DFT results

LAK on r2SCAN geometries gives a Ga atom (bonded to 4 O; 3.93 Å from the defect) at interstitial H (charge -1; as H on metal; nearest metals Zn at 1.7 Å, Zn at 1.7 Å, Ga at 2.8 Å, Zn at 3.4 Å and Ga at 3.5 Å) in amorphous InGaZnO4 (remark: such values missed their lab check; a learned potential made the glass; usually not the lowest form at this charge; includes a lasting rearrangement of the glass) a ⁷¹Ga quadrupole coupling C_Q (eQV_zz/h) of -14.4 MHz.